Computed values

| compound | space group | system | functional | remark | result |
|---|---|---|---|---|---|
| AlLuO3(010) surface | Pnma, No. 62 | terminated by half a plane of LuO, with O beneath | r2SCAN meta-GGA | - | surface energy 2.5 J/m2 |
| Pd5Si2Y2(001) surface | P4/mmm, No. 123 | terminated by half a plane of Y, with Si beneath | r2SCAN meta-GGA | - | work function 3.0 eV |
| PdTe1−xBix (x = 0.5) | P63/mmc, No. 194 | random alloy | r2SCAN meta-GGA | - | mean nearest neighbour distances (Pd–Te) 2.81 Å; mean nearest neighbour distances (Pd–Bi) 2.86 Å |
| Cu2ZnGeTe3S | Cm | Al on Ge's site, in the growth that favours it most | r²SCAN+rVV10 with HSE06 band edges | - | formation energy with Fermi level at valence band top (charge 0) 0.66 eV; formation energy with Fermi level at valence band top (charge -1) 0.71 eV |
| WxMo1−xC (x = 0.733) | P-6m2, No. 187 | random alloy | r2SCAN meta-GGA | - | mean nearest neighbour distances (W–C) 2.20 Å; mean nearest neighbour distances (Mo–C) 2.20 Å |
| BeGeSb2 | I-42d | (110) surface, ending in Sb over BeGe, from the bulk band edges | r²SCAN+rVV10 | - | electron affinity 4.5 eV |
| GaMgO4Sc | Imma, No. 74 | aluminum dopant on a magnesium site (AlMg), at the chemical potential limit most favorable to the defect | r²SCAN with HSE06 band edges | - | formation energy with Fermi level at valence band top (charge +1) -2.92 eV; formation energy with Fermi level at valence band top (charge 0) 1.81 eV |
| ThCr2Si2-type Co2ScSi2(001) surface | - | terminated by half a plane of Sc, with Si beneath | r2SCAN meta-GGA | - | tensile surface stress averaged over directions 0.4 N/m |
| B2Ir3La(0001) surface | P6/mmm, No. 191 | terminated by half a plane of Ir, with LaB2 beneath | r2SCAN meta-GGA | - | outer atoms move out from slab middle (Ir) -0.52 Å |
| PS4Y(213) surface | I41/acd, No. 142 | terminated by S (out of PS), with 2 S (out of Y2S2), S, 2 S, 2 Y (out of Y2S2), P (out of PS) and P3S3 beneath | r2SCAN meta-GGA | - | filled surface states above valence top 0.17 eV; tensile surface stress averaged over directions 0.0 N/m |
| ZnGa2O4 | Imma | neutral Zn vacancy, Zn-rich | r2SCAN meta-GGA | - | formation energy 5.7 eV |
| Br6GeNp | C2/m, No. 12 | - | r²SCAN+rVV10 | - | magnetic moment 0.0 μB/atom |
| fergusonite LuNbO4 | C2/c, No. 15 | Lu and Nb on each other's sites, charge: 0 | r2SCAN meta-GGA | - | energy to exchange two nearby atoms 2.25 eV |
| O4SrY2 | Fd-3m, No. 227 | yttrium vacancy (VY) | r²SCAN with HSE06 band edges | - | emission width at 300 K (electron capture at charge -2) 0.62 eV |
| S3Ti8(100) surface | C2/m, No. 12 | Ti-terminated, with S (out of TiS), Ti and Ti beneath | r2SCAN meta-GGA | - | work function 3.6 eV |
| O12Rb2TeW3 | P31c, No. 159 | neutral rubidium vacancy (VRb), Wyckoff position 2b at (1/3, 2/3, 0), in the Rb-rich limit | r2SCAN meta-GGA | - | unrelaxed formation energy 5.85 eV; change of net moment 1 μB |
| In2Se5(010) surface | Cc, No. 9 | Se-terminated, with Se and Se beneath | r²SCAN+rVV10 | - | empty surface states below conduction bottom 0.30 eV; tensile surface stress averaged over directions 0.7 N/m |
| HfMn2 | P63/mmc | (0001) surface, ending in half a plane of Mn over Hf | r2SCAN meta-GGA | - | work function 3.3 eV |
| HoZn2 | Imma | (011) surface, ending in HoZn over Zn | r2SCAN meta-GGA | - | outer atoms move out from slab middle (Ho) -0.04 Å; outer atoms move out from slab middle (Zn) -0.22 Å |
| Ruddlesden-Popper F7K3Zn2 | - | oxygen dopant on a fluorine site (OF), on the 8g position, fractional coordinates 0, 0.5, 0.09 | r²SCAN with HSE06 band edges | - | transition level above valence band (+1/0) 1.17 eV; transition level below conduction band (+1/0) 5.46 eV; transition level above valence band (0/-1) 3.07 eV; transition level below conduction band (0/-1) 3.55 eV |
| Al2Se4Zn(100) surface | Fd-3m, No. 227 | terminated by half a plane of Zn, with 2 Se beneath, from the bulk band edges | r2SCAN meta-GGA | - | ionization potential 6.2 eV |
| bixbyite In2O3 | Ia-3 | Sn on In's site next to Zr on In's site | HSE06 hybrid DFT | - | binding energy (positive if they attract) (Sn_In(+1) + Zr_In(+1) → Sn_In–Zr_In(+2)) -0.32 eV |
| In2Te3 | I41md, No. 109 | magnesium dopant on an indium site (MgIn) | r²SCAN+rVV10 with HSE06 band edges | further charges may be stable | emission width at 300 K (electron capture at charge 0) 0.23 eV |
| C2H6K3O8P(1-10) surface | P-1, No. 2 | terminated by H (out of HO), with half a plane of H2O2, O (out of HO), H (out of HO), K, half a plane of H2O2, KH, O (out of HO) and O beneath, from the bulk band edges | r²SCAN+rVV10 | - | ionization potential 5.6 eV |